First-principles data

Q: What does OFR2 give for VAu3 intermetallic in Pm-3m, no. 221 (remark: doubtful)?
A: The D(E) averaged from about 0.4 eV below to about 0.4 eV above E_F is 0.978 states/eV per atom.

Task: estimate the r2SCAN result for SnPb5S3Se3 in Cm, no. 8.
Answer: mean interatomic distance between selenium and its 6 nearest neighbouring atoms 3.057 Å

Task: estimate the HSE06 result for a substitutional selenium impurity at the tellurium site (Se_Te) (site 3 of 4) in Mg3Cd3S2Te4 in P1, no. 1 (on 1 of 12 sublattice sites) (remark: doubtful: it includes the strain energy of another functional's geometry).
Answer: substitution energy E_sub -0.47 eV

Q: What does HISS give for a neutral native iodine interstitial (I_i) in EuBrI in Pnma, no. 62 (periodic cell with 24 atoms) (remark: doubtful: the cell, or its vacuum, may be too small for this result)?
A: The calculated widest band gap in the vicinity of the Fermi level is 2.929 eV and the calculated energy gap between occupied and unoccupied states is 0.169 eV.

Q: What does PBEsol give for a substitutional zinc impurity at the niobium site (Zn_Nb) in D022 niobium trialuminide (on 1 of 9 sublattice sites)?
A: The substitution energy E_sub is 2.81 eV.

Q: What does r2SCAN give for the (100) surface plane of Ba4Bi2O (barium bismuth oxide) in I4mm, no. 107 (13.0 Å thick film)?
A: The E_surf is 0.62 J/m².

Q: What does HISS+SOC give for a nanosheet of La2PbI2 (lanthanum lead iodide) in P-3m1, no. 164 (2 ML) (remark: doubtful: the gap is so narrow that the bands may be inverted)?
A: The harmonic mean of the directional hole effective masses is 0.333 m_0.

Task: estimate the PBEsol result for a substitutional gallium impurity at the gold site (Ga_Au) in CaAu2In intermetallic in Fm-3m, no. 225 (on 1 of 16 sublattice sites).
Answer: D(E) averaged from about 0.4 eV below to about 0.4 eV above E_F 0.375 states/eV per atom

Task: estimate the PBEsol result for the (001) surface plane of Hf2CrN3 (hafnium chromium nitride) in I4/mmm, no. 139 (13.1 Å thick film).
Answer: WF 2.42 eV

Q: What does HISS+SOC give for a substitutional chlorine impurity at the bromine site (Cl_Br) (next to 3 Na and 3 Sn) in a sheet of NaSnBr3 (sodium tin tribromide) (on 1 of 12 sublattice sites)?
A: The calculated widest band gap in the vicinity of the Fermi level is 3.259 eV and the calculated energy gap between occupied and unoccupied states is 3.259 eV.

Task: estimate the HSE06 result for the (11-20) surface plane of TiNiAl2 intermetallic in P3m1, no. 156 (7.0 Å thick film).
Answer: WF 3.65 eV

Task: estimate the r2SCAN+SOC result for the (001) surface plane of AuCuIn intermetallic in I4/mmm, no. 139 (6.8 Å thick film) (remark: doubtful: it includes the strain energy of another functional's geometry).
Answer: E_surf 0.80 J/m²

Task: estimate the revTPSS result for the (010) surface of Al2GaPAs2 in Imm2 (11.9 Å film).
Answer: calculated lowest direct bandgap 1.655 eV

Task: estimate the r2SCAN+rVV10 result for a substitutional gold impurity at the cobalt site (Au_Co) in D019 WCo3 in P63/mmc, no. 194 (on 1 of 18 sublattice sites) (remark: doubtful: it includes the strain energy of another functional's geometry).
Answer: substitution energy E_sub 1.22 eV

Q: What does DD-r2SCANH give for a neutral aluminum-site vacancy (V_Al) (site 1 of 3) in In2GaAl3P6 (indium gallium aluminum phosphide) in Pm, no. 6 (periodic cell with 24 atoms)?
A: The calculated widest band gap in the vicinity of the Fermi level is 1.201 eV, the calculated energy gap between occupied and unoccupied states is 0.000 eV, the total spin magnetic moment of the cell is 1 Bohr magnetons and the largest atomic spin magnetic moment is 0.455 Bohr magnetons.

Task: estimate the r2SCAN result for CrFeIr6 in Pmma (remark: not the ground state).
Answer: magnetic moment per atom 0.58 Bohr magnetons per atom

Q: What does EV93 give for the (11-20) surface of FeCoNi2 in P-3m1 (6.2 Å film)?
A: The magnetic moment per atom is 1.50 Bohr magnetons per atom.

Task: estimate the HISS result for the (001) surface plane of HfVO4 (hafnium vanadium oxide) in P21/c, no. 14 (14.6 Å thick film).
Answer: electron affinity 4.22 eV

Q: What does PBEsol give for a neutral indium-site vacancy (V_In) (next to 2 P and 2 Sb) in ordered InP0.5Sb0.5 in Ima2, no. 46 (32-atom supercell, elemental reference states)?
A: The formation energy E_f is 2.31 eV.

Q: What does LDA give for a substitutional tin impurity at the phosphorus site (Sn_P) (next to 3 Ga and 1 In) in In4Ga4P3As5 in P3m1, no. 156 (on 1 of 9 sublattice sites) (remark: doubtful: it includes the strain energy of another functional's geometry)?
A: The substitution energy E_sub is 1.13 eV.

Q: What does WC give for a substitutional aluminum impurity at the tin site (Al_Sn) in a sheet of SnPtSe4 (tin platinum selenide) (doped with 25% aluminum)?
A: The WF is 5.74 eV.

Q: What does PBEsol+DMFT give for a neutral carbon-site vacancy (V_C) (site 2 of 2) in Ti3Ta3C4Si2 in P-3m1, no. 164 (periodic cell with 48 atoms)?
A: The largest long-lived d-shell local moment in the paramagnetic state is 0.132 Bohr magnetons and the maximum instantaneous local moment of a d shell is 1.591 Bohr magnetons.

Task: estimate the SevenNet-l3i5 (machine-learned potential) result for a substitutional platinum impurity at the copper site (Pt_Cu) (site 1 of 3) in Mg2HfCu9 intermetallic in R-3m, no. 166 (on 1 of 36 sublattice sites).
Answer: substitution energy E_sub -1.15 eV

Q: What does Stillinger-Weber (force field) give for Cd3Zn2Se3TeS in Cm, no. 8?
A: The bulk modulus K is 62 GPa.

Task: estimate the r2SCAN+D3(BJ) result for MgAsSe3 in R-3, no. 148.
Answer: ΔE_f -0.62 eV per atom

Q: What does r2SCAN+rVV10 give for the (110) surface of Mg2CdN2 in I4/mmm (6.6 Å film)?
A: The E_surf is 0.80 J/m².

Task: estimate the r2SCAN result for a neutral palladium antisite on the hafnium site (Pd_Hf) (next to 6 Hf, 4 Pd and 5 Si) in Hf3PdNiSi3 (hafnium palladium nickel silicide) in Amm2, no. 38 (periodic cell with 48 atoms).
Answer: D(E) averaged from about 0.4 eV below to about 0.4 eV above E_F 0.409 states/eV per atom

Q: What does EAM (force field) give for WCoNi2 intermetallic in I4/mmm, no. 139?
A: The C11 is 189.2 GPa, the C12 is 290.6 GPa, the C13 is 176.0 GPa, the C33 is 222.0 GPa and the C44 is 99.83 GPa.

Task: estimate the MACE-MPA-0 (machine-learned potential) result for the (11-20) surface plane of SrYZn2Ga2 intermetallic in P-3m1, no. 164 (8.9 Å thick film).
Answer: E_surf 0.99 J/m²

Q: What does HISS give for a neutral C vacancy (site 2 of 4) in NbTi5C6 in P2/m (24-atom cell)?
A: The D(E) averaged from about 0.4 eV below to about 0.4 eV above E_F is 0.186 states/eV per atom.

Task: estimate the BEEF-vdW result for ScAs (scandium monoarsenide) in Cmcm, no. 63.
Answer: D(E) averaged from about 0.4 eV below to about 0.4 eV above E_F 0.173 states/eV per atom

Q: What does HSE06 give for TaPt2Ni intermetallic in F222, no. 22?
A: The D(E) averaged from about 0.4 eV below to about 0.4 eV above E_F is 0.285 states/eV per atom.